{"formula": "HfO2", "sg": "No. 29", "case": "(V_O + H_i) complex", "xc": "PBE0", "association energy ((V_O–H_i)^{3+} from V_O^{2+} + H_i^{+}, positive if bound) [eV]": -0.14, "association energy ((V_O–H_i)^{-} from V_O^{0} + H_i^{-}, positive if bound) [eV]": 0.72, "association energy ((V_O–H_i)^{3-} from V_O^{2-} + H_i^{-}, positive if bound) [eV]": 0.54}